DFT results

Q: What does transition-state theory on HSE06-D3(BJ)//r2SCAN+rVV10 give for tricarbonyl(cycloheptatriene)molybdenum adsorbed on H-terminated Si(100)-(2×1), one H per surface dimer atom (at a gas pressure of 10 Pa, in a 1.18 nm² simulation cell) (remark: not checked against measurements)?
A: The log10 of the equilibrium fractional coverage by the intact molecule, ignoring reactions (250 °C) is -8.1.

Q: What does rev-vdW-DF2 give for an adlayer of atomic Si on Si/Ti-terminated C54-TiSi2(131) (axes a < b < c) (A = 1.11 nm²) (remark: the surface itself rearranges; at best metastable in rev-vdW-DF2)?
A: The work function (18.1 per nm²) is 4.48 eV and the mean Bader charge per adsorbate (18.1 per nm²) is -0.08 e.

Q: What does PBE0-D3(BJ) give for the gas-phase reaction GaCl2(NHEt) → GaHCl2 + HN=CHMe (remark: not checked against measurements)?
A: The activation enthalpy at 298 K (one step) is 156.1 kJ/mol and the activation entropy at 298 K and 1 bar (one step) is -15 J/(mol K).

Task: estimate the r2SCAN ΔSCF on r2SCAN+rVV10 geometries result for an N atom (in Cl2H3HfN2; bonded to 2 H, N and Hf) of the adsorbed product of the step N-HfCl3* + N2H4 → N-HfCl2(NHNH2)* + HCl (earlier: HfCl4 binds at N-H and loses Cl as HCl) on NH2- and NH-covered beta-phase Si3N4(0001) (6.0 and 6.0 per nm², respectively) (coverage 0.67 × 10¹⁴ cm⁻²) (remark: its lab check passed, but had no case like this; the product may have lower forms).
Answer: core-level N 1s binding energy (from the vacuum level of the adsorbate-free surface, calibrated to one measured line) 404.19 eV, core-level N 1s binding-energy shift (relative to the substrate's own line) 3.77 eV, initial-state part of the N 1s shift (relative to the substrate's own line) 2.76 eV and final-state (screening) part of the N 1s shift (relative to the substrate's own line) 1.01 eV

Q: What does r2SCAN+rVV10 give for single V atom on freestanding graphene with a divacancy reconstructed into three pentagons and three heptagons (where the atom settles on the sheet)?
A: The Bader charge of V is 1.16 e, the Hirshfeld moment of V is 2.85 μB, the net spin moment is 3 μB and the shortest V-C distance is 2.21 Å.

Task: estimate the ωB97M-V/SMD//B3LYP-D4 with no outer waters result for the dication [Pt(NH3)2(H2O)2]²⁺ in water (square-planar coordination, spin singlet).
Answer: intrinsic atomic orbital charge on Pt 0.85 e, mean intrinsic atomic orbital charge per ammonia ligand 0.36 e, mean intrinsic atomic orbital charge per water ligand 0.21 e and intrinsic atomic orbital charge on the most positive H 0.452 e

Task: estimate the B2GP-PLYP-D3(BJ)//ωB97X-D3(BJ) result for the ionizing collision of an electron with a free CF2Cl2 molecule producing CF2Cl + Cl⁺ + 2e (remark: this method's mean absolute error is over its lab check's limit).
Answer: thermochemical threshold energy at 0 K 16.21 eV

Task: estimate the HISS result for Sn substituting for In, with H added, near the a-Al2O3/a-In3GaZn2O8 interface (at a depth of 0.0 Å in amorphous Al2O3 from interface 1) (remark: one site in one model; not checked against measurements).
Answer: passivation reaction energy (negative if exothermic) exchanging atoms with H2 molecules (Fermi level at mid-gap of amorphous In3GaZn2O8) -1.74 eV

Task: estimate the RPBE//rev-vdW-DF2 result for β-titanous chloride (remark: has imaginary modes; open d shells are described poorly without a U; only collinear orders in a small cell were searched).
Answer: net magnetic moment per formula unit 0.17 μB and largest atomic moment 0.15 μB

Task: estimate the harmonic transition-state theory on RPBE//rev-vdW-DF2 result for CF2O* → CFO* + F* on Ir(211).
Answer: log10 of the forward rate constant in s⁻¹ (200 °C) 8.8, log10 of the forward rate constant in s⁻¹ (300 °C) 9.5, log10 of the forward rate constant in s⁻¹ (400 °C) 10.0, log10 of the backward rate constant in s⁻¹ (300 °C, per site at unit coverages) -0.6 and log10 of the reaction probability per collision from the gas (300 °C) -3.9

Q: What does r2SCAN-D4/SMD//B3LYP-D4 give for the aqueous cleavage of the Sn-O bond of Sn(OH)3-OSn(OH)3 (a cluster model of SnO2) by oxalic acid (alternative path (not the lowest found) with the incoming ligand adding to the metal first, 3 extra explicit waters, 1 M etchant) (remark: this method missed its lab check; rough, as a constrained structure stands in for a saddle; the metal has fewer neighbors than in many solids, so may react far more easily than its film; the metal may hold too few waters; ωB97M-V's barriers on metals are below measured ones; forms with a further bridge, which can be much lower, were left out)?
A: The Gibbs energy barrier at 25 °C (largest rise from the reactants or any minimum reached first) is 57.1 kJ/mol.

Q: What does r2SCAN-D4//ωB97X-D3(BJ) give for the gas-phase dissociation InMeF(dmp) → InMe(dmp) + F (dmp: 3-dimethylaminopropyl) (remark: not checked against measurements)?
A: The bond dissociation energy at 0 K is 5.40 eV.

Q: What does HSE06 on r2SCAN geometries give for a Ga atom (neighbours O at 1.84, 1.84, 1.85 and 1.86 Å; nearest metal Ga at 3.09 Å; 4.5 Å from the defect) at an O vacancy holding one H (charge 0; as H on metal; the missing O was bonded to 3 Ga; nearest metals Ga at 1.8 Å, Ga at 2.0 Å, Ga at 2.2 Å, Ga at 3.2 Å and Ga at 3.3 Å) in amorphous Ga2O3 (a-Ga2O3) (remark: a learned potential made the glass; this form is never the stable one in HSE06)?
A: The net s spin on the atom (in its PAW sphere) is 0.005 electrons, the net p spin on the atom (in its PAW sphere) is 0.004 electrons and the net d spin on the atom (in its PAW sphere) is 0.001 electrons.

Task: estimate the r2SCAN+rVV10 result for one Ir atom on free-standing monolayer 1H-MoS2 with O substituting both S atoms of one column (remark: this method missed its lab check; a site away from the opening is lower).
Answer: binding energy (at its deepest site, against the free atom, positive if bound) 2.61 eV, energy relative to bulk Ir (at its deepest site) 4.97 eV and energy relative to an adatom on the pristine sheet (at its deepest site) 0.59 eV

Q: What does PBE0-D3(BJ)//ωB97X-D3(BJ) give for the gas-phase dissociative electron attachment e⁻ + Si(allyl)F3 → SiF3⁻ + allyl (remark: not checked against measurements)?
A: The thermochemical threshold energy at 0 K is 1.13 eV.

Task: estimate the r2SCAN+rVV10//rev-vdW-DF2 result for the reaction Si(CH3)2(N(C(CH3)(NCH3))(CH3))* → Me-amd* + Si(CH3)2* on Ni(111) (Me-amd: N,N'-dimethylacetamidinate) (remark: the same calculation in rev-vdW-DF2 missed its lab check).
Answer: activation barrier from the adsorbed reactant 0.37 eV

Task: estimate the r²SCAN result for Ag1 P1 Pd5 (space group P4/mmm, #123) (remark: not checked against measurements).
Answer: ballistic conductance per area (across the (001) plane) 0.579 ×10¹⁵ S/m², ballistic conductance per area (across the (100) plane) 0.557 ×10¹⁵ S/m², ballistic conductance per area (across the (110) plane) 0.594 ×10¹⁵ S/m², ballistic conductance per area (across the (101) plane) 0.573 ×10¹⁵ S/m², ballistic conductance per area (across the (111) plane) 0.585 ×10¹⁵ S/m² and ballistic conductance per area (mean over all planes) 0.576 ×10¹⁵ S/m²

Q: What does r²SCAN give for Mo at the Ru/TiN coincidence phase boundary, (0001) plane of Ru against the N-terminated (111) plane of TiN (solute at the most compressed of the Ru sites, 1.01 nm² of interface per solute, matching 16:13 surface unit cells, rotated 13.9°, TiN at 0.3% and 0.3% strain) (remark: not checked against measurements; an idealized interface, with no sites tried inside the TiN)?
A: The segregation energy from a substitutional site in bulk Ru (negative if bound) is -0.98 eV.

Task: estimate the BEEF-vdW on rev-vdW-DF2 geometries result for an ordered monolayer of the thiol C12H23F3S (R-SH → RS* + ½ H2, R = 12,12,12-trifluorododecyl) on pristine Ru(0001) (1-molecule cell, 3.17 molecules/nm²) (remark: this kind of calculation missed its lab check; such changes were mostly too negative).
Answer: change in work function on coating -0.11 eV

Task: estimate the ωB97M-V//ωB97X-D3(BJ) result for the gas-phase dissociation InMe2(nPr) → InMe2 + nPr (remark: not checked against measurements).
Answer: bond dissociation energy at 0 K 2.55 eV

Q: What does RPBE//rev-vdW-DF2 give for CHC adsorbed on Mo(111) (A = 1.2 nm²) (remark: lies above a mixture of thinner and denser layers in rev-vdW-DF2)?
A: The mean formation energy per adsorbate (11.6 per nm², against CH4(g) and H2(g)) is 3.38 eV.

Q: What does r2SCAN+rVV10 give for the reaction [C4H10O3P]H* + Hf(NMe2)4 → [C4H10O3P]Hf(NMe2)3* + HNMe2 (Hf(NMe2)4 = tetrakis(dimethylamido)hafnium) at a full inhibitor layer of butylphosphonic acid (bound by BuPO3H2 + OH* → PC4H10O3* + H2O; 3.4 per nm²) on amorphous TiO2 film surface with an areal OH density of 4.1/nm² (supercell area of 1.46 nm²) (remark: not checked against measurements; from a constrained structure, not a true saddle; one patch of a glass that a learned potential made)?
A: The transition-state energy (relative to the separated reactants) is -1.13 eV.

Q: What does vdW-DF2 give for SiMe3(NHSiMe3) adsorbed on bare RuAl(110) (coverage 1.00 per nm², intact) (remark: the same calculation in r2SCAN+rVV10 missed its lab check; at best metastable, as a reacted form is lower in r2SCAN+rVV10)?
A: The adsorption energy (negative if bound) is -0.76 eV.

Task: estimate the ωB97M-V/SMD//B3LYP-D4 with no outer waters result for the aqueous conversion of C3H6NO2S⁻ (singlet, protonated at thiol S) to C3H6NO2S⁻ (singlet, protonated at amine N) (ligand, in any protonation state: L-cysteinate) (remark: not checked against measurements).
Answer: standard Gibbs energy change at 25 °C 23.8 kJ/mol

Q: What does LAK on r2SCAN geometries give for an O atom (bonded to 2 In and 1 Zn; 2.68 Å from the defect) at an O vacancy holding one H (charge +1; as H on metal; the missing O was bonded to 3 In and 1 Zn; nearest metals Zn at 2.2 Å, In at 2.2 Å, In at 2.3 Å, In at 2.3 Å and Zn at 3.4 Å) in In-Zn-O in the amorphous phase (In:Zn at. ratio 2:1) (remark: such values missed their lab check; a learned potential made the glass)?
A: The quadrupole coupling C_Q of ¹⁷O is 3.75 MHz.

Q: What does ωB97X-D3(BJ) give for gaseous C4F10⁺ (doublet, cation of: decafluorobutane)?
A: The lowest Hirshfeld spin population on one C atom is 0.04 and the highest Hirshfeld spin population on one C atom is 0.23.

Task: estimate the scalar-relativistic Hartree-Fock result for a two-atom system of uncharged Cr and Br in free space (lowest electronic state found, head-on collision, vs. center-of-mass energy) (remark: not checked against measurements).
Answer: distance of closest approach (at 1 eV) 1.862 Å, distance of closest approach (at 3 eV) 1.773 Å, distance of closest approach (at 10 eV) 1.581 Å, distance of closest approach (at 30 eV) 1.336 Å, distance of closest approach (at 100 eV) 1.044 Å and distance of closest approach (at 300 eV) 0.801 Å

Q: What does HSE06 on r2SCAN geometries give for an O atom (neighbours Ga at 1.97 Å (which has 5 O), Zn at 1.98 Å (4 O), Zn at 2.10 Å (5 O), In at 2.15 Å (4 O); 3.22 Å from the defect) at an O vacancy holding one H (charge 0; as H on metal; the missing O was bonded to 3 In; nearest metals In at 1.9 Å, In at 2.1 Å, In at 2.5 Å, Zn at 2.6 Å and In at 3.6 Å) in amorphous InGaZnO_x (In/Ga/Zn molar ratio 3/1/1) (remark: not checked against measurements; a learned potential made the glass; this form is never the stable one in HSE06)?
A: The isotropic ¹⁷O hyperfine coupling is -33.3 MHz, the principal ¹⁷O hyperfine value (smallest in size) is -17.6 MHz, the principal ¹⁷O hyperfine value (middle in size) is -17.8 MHz and the principal ¹⁷O hyperfine value (largest in size) is -64.5 MHz.

Task: estimate the CCSD(T)//ωB97X-D3(BJ) result for the AlH3⁺ + AlH3⁻ ion-pair channel in electron collisions with gas-phase [AlH3]2 (remark: not checked against measurements).
Answer: thermochemical threshold energy at 0 K 11.54 eV

Task: estimate the ωB97M-V//ωB97X-D3(BJ) result for gaseous LaMeCl (name: chloro(methyl)lanthanum) (remark: not checked against measurements).
Answer: adiabatic ionization energy 5.51 eV

Task: estimate the HSE06 ΔSCF on r2SCAN+rVV10 geometries result for a surface O atom (bonded to Si, and to Hf of the adsorbate; 0.3 Å below the adsorbate-free surface's top heavy atom) beside the adsorbed product of the step Hf-O-H* + SiH3(NiPr2) → Hf-O-SiH3* + HNiPr2 (earlier: HfCl4 binds at O-H and loses Cl as HCl, then H2O replaces the grafted group's Cl with OH, releasing HCl (three times)) on silanol-terminated SiO2 (α-cristobalite, (101) face) with 4.9 single ≡Si–OH sites per nm² (coverage 0.61 × 10¹⁴ cm⁻²) (remark: its lab check passed, but had no case like this; the product may have lower forms).
Answer: core-level O 1s binding energy (from the vacuum level of the adsorbate-free surface, calibrated to one measured line) 537.16 eV and core-level O 1s binding-energy shift (relative to the substrate's own line) -0.79 eV

Q: What does r2SCAN+rVV10 give for Sc-substituted wurtzite GaN (29.2% cation-site substitution) (fully relaxed, single Ga34Sc14N48 SQS, single domain) (remark: not checked against measurements)?
A: The piezoelectric constant e33 is 1.58 C/m², the piezoelectric constant e31 is -0.53 C/m², the piezoelectric constant e15 is -0.27 C/m² and the piezoelectric constant e31,f of a clamped film is -1.29 C/m².